Calculated properties

Task: estimate the PET-MAD-S 1.6 (machine-learned potential) result for Be4Te3Se in Amm2.
Answer: energy of mixing from BeSe and BeTe in the P42/mnm structure 25.49 meV/atom